DFT results

compound, symmetry, functional, remark, E_form [eV/atom]
Be4Hg2S3Se3, #156, PBEsol, -, -0.6
LiLa2RuO6, C2/m, SevenNet-l3i5 (machine-learned potential), not the ground state, -2.4